compound & symmetry & theory & result \\
\hline
trigonal NaCaBiBr6 & P-31c & r2SCAN+rVV10 & unsigned quadrupole coupling constant (QCC) of Ca 0.286 MHz; highest ν_NQR(Ca) 0.061 MHz; electric field gradient V_zz at Bi 1.30 ×10²¹ V/m²; asymmetry parameter η of the Bi EFG tensor 0.00; unsigned quadrupole coupling constant (QCC) of Bi 13.2 MHz; highest ν_NQR(Bi) 2.21 MHz \\
half-Heusler NbCoGe & - & HSE06 & calculated E_g^dir 2.00 eV; calculated band gap with SOC 1.61 eV \\